According to scalar-relativistic Hartree-Fock, the Se + Pt system (two neutral atoms in free space) (lowest electronic state found, classical scattering by the repulsive part of the potential, by centre-of-mass energy) (remark: not checked against measurements) has a transport cross-section σtr at E = 100 eV of 4.81 Å², a transport cross-section σtr at E = 300 eV of 3.19 Å², a transport cross-section σtr at E = 1000 eV of 1.81 Å² and a transport cross-section σtr at E = 3000 eV of 1.00 Å².
At the LAK on r²SCAN geometries level, an In atom (bonded to 5 O; 2.75 Å from the defect) at interstitial H (charge -1; as H on metal; nearest metals In at 1.8 Å, Zn at 2.0 Å, In at 2.2 Å, In at 2.7 Å and Zn at 2.8 Å) in InGaZnO4 in the amorphous phase (remark: such values missed their lab check, which had only other elements; a learned potential made the glass; usually not the lowest form at this charge) shows a C_Q(¹¹⁵In) of 276 MHz.